First-principles data

crystal, case, functional, remark, photon energy at which the O K-edge absorption cross section first reaches 0.25 Mb [eV], O K-edge XAS centroid (528–548 eV) [eV], "E_peak (O K-edge XAS, peak 1 of 4) [eV]", position of the 2nd of 4 oxygen K-edge absorption peaks [eV], O K-edge XANES peak position (peak 3 of 4) [eV], oxygen K-edge absorption peak energy (4th of 4 peaks) [eV]
amorphous InGaZnO4 (cooled at 270 K/ps), "O atom (neighbours Zn at 1.84 Å (which has 3 O), Ga at 1.89 Å (5 O), Zn at 1.92 Å (4 O)), defect-free, quenched sample 2, 1 eV broadening, energy scale calibrated to ZnO's measured peak", r2SCAN with a full core hole, such values missed their lab check; a learned potential made the glass, 531.73, 539.23, 534.2, 539.3, 543.2, 545.3